Compound, Symmetry, Theory, Result, measured
W₃CrB₃, Cmcm, r2SCAN, average Bader volume per W atom 13.1 Å^3; average Bader volume per Cr atom 9.1 Å^3; average Bader volume per B atom 8.3 Å^3, -
Ba₂PbPaS₆, P2₁/c, r²SCAN+rVV10, resistivity–mean free path product along the worst axis 65.8 ×10⁻¹⁶ Ω m², -
Ti10O13, C2/m, r²SCAN+U, average QTAIM charge of Ti 1.84 e; average QTAIM charge of O -1.41 e, -
Ta₂MoTe₆, C2/m, r²SCAN+rVV10, imaginary part of the dielectric constant due to interband transitions at 0.5 eV 32; imaginary part of the dielectric constant due to interband transitions at 0.75 eV 15; imaginary part of the dielectric constant due to interband transitions at 1 eV 9.5; imaginary part of the dielectric constant due to interband transitions at 1.25 eV 6.9; imaginary part of the dielectric constant due to interband transitions at 1.5 eV 5.4; imaginary part of the dielectric constant due to interband transitions at 2 eV 9.5, -
Ti₅IrPd₄, P4/mmm, r2SCAN, "relative change in magnetic moment per unit volumetric strain, (dM/M)/(dV/V) 1.05; B 175 GPa", -
BiCuS₂, R3̄m, r²SCAN+rVV10, energy above the hull (EAH) 130 meV/atom; E_coh per atom 3.45 eV atom⁻¹; calculated density 5.23 g/cm^3; formation energy with SOC -0.157 eV atom⁻¹, "BiCuS2 (Pnma): formation enthalpy = -138.2 kJ/mol (298 K, EMF); BiCuS2 (emplectite, Pnma): density = 6.38 g/cm³ (298 K, specific gravity)"
TiMn₂C, P4/nmm, r2SCAN, intensity reflection coefficient at 450 nm 46 %; intensity reflection coefficient at 550 nm 47 %; intensity reflection coefficient at 633 nm 49 %; intensity reflection coefficient at 650 nm 50 %, -
MgMn2Au4Al, P4/mmm, r2SCAN, Au–Al nearest-neighbor distance 2.75 angstrom; Mn–Au nearest-neighbor distance 2.75 angstrom; Mg–Au nearest-neighbor distance 2.81 angstrom, -
La₃GaO₆, Cmc2₁, r²SCAN shifted to the HSE06 gap, real part of the refractive index for E ∥ a at 589 nm 1.97; refractive index n along [010] at λ = 589 nm 1.97; RI at 589 nm (along c) 1.99, -
CaLaAu₁₀, Pmmm, r2SCAN, average Bader volume per Ca atom 14.9 Å^3; average Bader volume per La atom 22.3 Å^3; average Bader volume per Au atom 21.3 Å^3, -
Ti₄MoCu, P4/mmm, r2SCAN, Ti–Cu nearest-neighbor distance 2.69 angstrom; Ti–Mo nearest-neighbor distance 2.69 angstrom, -
VMo₆, R3̄m, r2SCAN, Vzz at the V nucleus 0.02 ×10²¹ V/m², -
Au7Zn, Fm-3m, r2SCAN, imaginary part of the dielectric constant due to interband transitions at 3 eV 9.0; imaginary part of the dielectric constant due to interband transitions at 5 eV 4.5, -
Nb2PdPt6, C2/m, r2SCAN, ΔHf -0.6 eV atom⁻¹, -
C₆H₇BrN₂O₃Pb, P2₁/c, r2SCAN, electronic band gap at the r2SCAN level without SOC 2.21 eV, -
K₃Te₂S, P6̄2m, r²SCAN+rVV10, occupation n_3p per K atom 6.0; VBM-referenced center of mass of the occupied K 3p partial DOS -13.97 eV; occupation n_5s per Te atom 1.8; VBM-referenced center of mass of the occupied Te 5s partial DOS -10.29 eV; occupation n_5p per Te atom 4.8; VBM-referenced center of mass of the occupied Te 5p partial DOS -1.67 eV, -